Simulation summary

One Ar atom in Si-rich a-SiN:H with 13 at.% H (Si52N56H16 model) (at rest in the lowest-energy site of one cell, centered 2.22 Å from the nearest atom of the pristine glass, shortest contact Ar–H 2.39 Å) was studied in r2SCAN+rVV10 (remark: the glass is a bond-switching model), where its atoms-in-molecules (AIM) charge on argon equals -0.03 e, its displacement of the most displaced atom of the amorphous host equals 0.22 Å and its strain energy stored in the glass equals 0.06 eV.